First-principles data

We ran DD-PBE0 on HSE06 geometries on a substitutional strontium impurity at the hafnium site next to a vacancy on the oxygen sublattice (Sr_Hf–V_O) in monoclinic hafnium(IV) oxide (P2₁/c) (charge -1, spin 1/2, on the O site with 3 Hf at a mean 2.08 Å, about C1 symmetry, nucleus: Hf with 6 O at 2.05 to 2.18 Å, with the most spin) (remark: hardly checked against measurements for such a metal; the orbital term is left out, and may be large; the isotropic part lacks core polarization) and found that its A_iso(¹⁷⁷Hf) is 225 MHz and its dipolar ¹⁷⁷Hf hyperfine coupling constant T (A∥ = a_iso + 2T) is 14.4 MHz. When a substitutional fluorine impurity at the oxygen site next to a substitutional tungsten impurity at the hafnium site (F_O–W_Hf) in ordered Hf₀.₅Zr₀.₅O₂ (Pc) (polar orthorhombic phase, Hf and Zr in alternate (001) planes, charge +1, spin 1, on the O site with 2 Hf and 1 Zr at a mean 2.11 Å, about C1 symmetry, nucleus: Hf with 7 O at 2.05 to 2.26 Å, 3.48 Å from the atom with the most spin) is calculated with hybrid DFT (HSE06) (remark: hardly checked against measurements for such a metal; the isotropic part lacks core polarization), the A_iso(¹⁷⁷Hf) is 6.78 MHz and the dipolar ¹⁷⁷Hf hyperfine coupling constant T (A∥ = a_iso + 2T) is 0.34 MHz.